DFT results

## α-cristobalite SiO$_2$(101) surface with 4.9 single silanol groups per nm², band of the bend of OH bonded to Si (mixed with the Si-O stretch of OH bonded to Si; motion of the slab's own bonds; one mode per cell) at the reacting site before the step O-H* + Hf(NEtMe)4 → O-Hf(NEtMe)3* + HNEtMe, cell covering 1.6 square nanometres
r2SCAN+rVV10 results
remark: not checked against measurements
absolute IR intensity A per cell (E-field perpendicular to the surface): 2.2 km/mol